Within HSE06 on r2SCAN geometries, vacancy-mediated migration of cobalt in niobium nitride (P-6m2, #187) (on Nb's site, paired with a vacancy of Nb) (remark: not checked against measurements; a hybrid on so coarse a k-mesh is unreliable in a metal; activation energies built on it missed their lab check) is found to have a barrier to migration parallel to the (001) plane of 2.14 eV. W_6 cluster supported on a MoS2 monolayer (lowest form found, unreacted with the surface) was studied in r2SCAN+rVV10 (remark: this method missed its lab check; rests on an intact structure that is metastable against reacting with the surface; the program warned about an electronic state), where its reaction energy for cluster(N) → cluster(N−1) + isolated adatom, all adsorbed equals 4.81 eV. polar orthorhombic (Pca21) ZrO2 with S on 3.12% of the anion sites (stress-free, Zr32O62S2 cell) was studied in r2SCAN (remark: not checked against measurements), where its B_VRH equals 195 GPa and its isotropic aggregate shear modulus, (GV + GR)/2 equals 98 GPa. Within r2SCAN, SiGe (F-43m) with Al on 3.7% of the Si sites (8.7×10²⁰ cm⁻³) (ordered alloy, periodic array of neutral dopants, at the undoped r2SCAN lattice) (remark: the same calculation in HSE06 missed its lab check) is found to have a relative spin-orbit correction to the hole conductivity mass (host bands held rigid, equal hole density) of 8 %. Within HSE06 (relaxed in HSE06), N_O in low-density a-InGaZnO4 (5.24 g/cm³) (at an O site originally bonded to Ga at 1.82 Å, Ga at 1.89 Å, Zn at 2.03 Å) (remark: a learned potential made the glass; not checked against measurements, and a related check on crystals missed; one site in one model) is found to have a correlation energy U of 0.65 eV. the reaction Mo(C6H6)(NH2)* → Mo(C6H6)* + NH2* on Mo/N-terminated β-Mo2N(001) was studied in r2SCAN+rVV10//rev-vdW-DF2 (remark: this method puts whole depositions too far uphill), where its reaction energy with each species adsorbed separately equals 0.34 eV. Within r2SCAN+rVV10, a C atom (in C12H29HfN3; bonded to H, N and C) of the adsorbed product of the step O-Hf(NEt2)3* + H → O-Hf(NEt2)2(NEtCHMe)* + H2 (earlier: Hf(NEt2)4 binds at O-H and loses NEt2 as HNEt2) on α-cristobalite SiO2(101) slab with single (Q3) silanols at a coverage of 4.9 nm⁻² (coverage 0.61 per nm²) (remark: the product may have lower forms) is found to have an internuclear distance of the carbon-hydrogen bond of 1.09 Å, an internuclear distance of the carbon-nitrogen bond of 1.38 Å, a d_C-C of 1.49 Å and a perpendicular height above the outermost heavy atom of the adsorbate-free substrate of 2.7 Å. ReHfSi (P-62m, #189) (r2SCAN structure) was studied in LAK + Boltzmann transport with a constant mean free path (remark: the same calculation in r2SCAN missed its lab check; so anisotropic that a polycrystal's value can lie far from the mean), where its ordinary low-field Hall coefficient RH for B ∥ a at 295 K (negative for electrons) equals 13.6 ×10⁻¹⁰ m³/C, its ordinary part of the weak-field Hall coefficient at 295 K for H//c (RH < 0 if electron-like) equals 24.6 ×10⁻¹⁰ m³/C and its ordinary RH at 295 K (low-field limit, directional average, negative if electron-like) equals 17.3 ×10⁻¹⁰ m³/C. The reaction O-H* + SiMe3(NMe2) → O-SiMe3* + HNMe2 (SiMe3(NMe2) = (dimethylamino)trimethylsilane) on fully OH-covered 4H-SiC(0001) with one OH on each top Si site (0.98 nm² cell, gas at 10 Pa) was studied in transition-state theory on rev-vdW-DF2//r2SCAN+rVV10 (remark: this method missed its lab check on sticking probabilities; a higher saddle may lie on the way; on the hexagonally stacked one of this polytype's two terraces), where its Arrhenius Ea of the reaction from the adsorbed state at 250 °C equals 1.72 eV, its log10 k_fwd (k_fwd in s⁻¹, adsorbed reactant) at 250 °C equals -7.9, its lg(k_rev/s⁻¹), T = 250 °C equals -7.6 and its lg of the reactive collision probability at the surface at 250 °C equals -21.5. Within LDA, a rutile cell of 16 TiO2 formula units with 1 Ti replaced with Ca and 2 H inserted interstitially (lowest arrangement found, stress-free, space group P1, the ideal rutile cell's axes a ≤ b, single domain at 0 K and fixed strain) (remark: the same calculation in r2SCAN+rVV10 missed its lab check; the rutile cell can't hold a distortion that may lower it; undoped rutile TiO2 comes out much too soft) is found to have a c-axis relative permittivity between −1 and +1 MV/cm of 139, an induced polarization at 1 MV/cm in the stiffer direction along the c axis of 11.73 μC/cm², an energy storage density at 1 MV/cm in the stiffer direction along the c axis of 5.74 J/cm³, a field-induced polarization at 1 MV/cm along c (softer field polarity) of 12.68 μC/cm² and a dielectric energy storage density at 1 MV/cm along the more polarizable of the +c and −c directions of 6.35 J/cm³. Within transition-state theory on ωB97M-V//PBE0-D3(BJ), the gas-phase reaction AsH2(iBu) → AsH3 + Me2C=CH2 (remark: not checked against measurements) is found to have a log10 k∞ (s⁻¹) at 200 °C of -16.7, a log10 k∞ (s⁻¹) at 300 °C of -11.4 and a log10 k∞ (s⁻¹) at 400 °C of -7.7. Within optB88-vdW//rev-vdW-DF2, BH3* → BH2* + H* on Mo(110) already carrying 23.2 × 10¹⁴ B adatoms/cm² (1.12 nm² cell) (remark: the same calculation in rev-vdW-DF2 missed its lab check on clean surfaces' barriers; an adsorbed state may be short-lived) is found to have an Ea,rev (from separately adsorbed products) of 0.47 eV.